## CdCrTe$_2$ (R3m, No. 160)
BLYP results
heat of formation: -0.26 eV/atom

## CuSScTe (Pmm2, No. 25), ε_[001] = -1%, uniaxial
DFT (r2SCAN) results
volume per atom: 21.6 Å3/atom

## In2GaAlO6 (R3), +1% biaxial strain in the (0001) plane
RPBE results
volume per atom: 11.7 Å3/atom

## delafossite CuInO$_2$
PBE+D3(BJ) results
remark: doubtful
hole effective mass m$_h$* harmonically averaged over directions: 3.413 m0

## delta3-MoN, ε$_{biax}$ = -1% in the (0001) plane
rev-vdW-DF2 results
density of electronic states g(E) within roughly 0.4 eV on either side of the Fermi level: 0.409 states/eV per atom

## tetragonal BaO$_3$Ti (P4mm, No. 99), ε$_{biax}$ = +0.5% in the (001) plane
DFT-LDA results
theoretical direct band gap: 2.125 eV
experiment: unstrained BaO3Ti (P4mm): smallest direct gap 3.05 eV (298 K, optical absorption)

## H2TaNbO6 (R-3)
DFT-LDA results
theoretical bandgap energy: 2.09 eV

## Ba$_2$O$_6$SnZr (P4/mmm, No. 123), ε$_{biax}$ = -1.2% in the (001) plane
DFT (PBEsol) results
out-of-plane strain normal to (001): 0.693 %

## CaHf2W2S6 (P4/mmm), at 15 GPa
DFT (PBEsol) results
volume per atom: 16.9 Å3/atom

## VNbC2 (P-6m2), -1.5% biaxial strain in the (0001) plane
AM05 results
net magnetization: 0.10 μB/atom

## B27-BTi, ε$_{biax}$ = +1% in the (001) plane
DFT-LDA results
first-shell B bond distance (max.): 1.800 Å
out-of-plane strain normal to (001): -0.411 %

## O$_4$SiTi (Cmmm, No. 65)
rigid-ion Morse (force field) results
softest optical mode frequency at q = 0 (negative if unstable): 38.57 1/cm

## IScSe$_2$Sn (I$\bar{4}$m2, No. 119)
DFT (PBE) results
remark: doubtful
average high-frequency dielectric constant: 11.59
direction-averaged n(0): 3.404

## RuAl5 (R-3c)
DFT (PBE) results
density of electronic states g(E) within roughly 0.4 eV on either side of the Fermi level: 0.448 states/eV per atom

## BiCuO$_2$ (P4mm, No. 99), at 4 GPa
MACE-MPA-0 (machine-learned potential) results
volume per atom: 14.0 Å3/atom

## Ba3SrBi2 (Immm)
PET-OMat-S (machine-learned potential) results
volume per atom: 45.3 Å3/atom